First-principles data

According to GW (G0W0 from PBE), Sr4SnTe5 (I4/mmm) has a computed band gap of 1.22 eV.
At the DFT (LDA) level, tetragonal Au<sub>2</sub>MoZr<sub>3</sub> (P4/mmm, no. 123) (fixed Zr<sub>3</sub>MoRh<sub>2</sub> cell) shows a density of states within about 0.2 eV of the Fermi level of 0.904 states/eV per atom.
At the hybrid DFT (HSE06) level, Cs4Pt2S2TeSe (Cm) (at 8 GPa) shows a computed band gap of 2.01 eV.
According to vdW-DF, trigonal PtRbO<sub>6</sub>I (P312, no. 149) has a volume of 18.1 Å³/atom.
According to HISS, tetragonal MnWV<sub>2</sub>Ta<sub>2</sub> (P4mm, no. 99) has a computed band gap of 0.00 eV.
At the WC level, monoclinic InBiLaS<sub>4</sub>Cl (Cm, no. 8) (remark: doubtful: it includes the strain energy of another functional's geometry) shows a formation energy of -1.17 eV/atom.
At the DFT (r2SCAN) level, rhombohedral Ti<sub>3</sub>N (R-3c, no. 167) shows a lowest optical phonon at the zone centre (negative if imaginary) of 157.4 cm⁻¹.
At the HSEsol level, cubic Cd<sub>2</sub>AgSc (Fm-3m, no. 225) (-0.8% equibiaxial strain in (111)) shows a volume of 19.0 Å³/atom.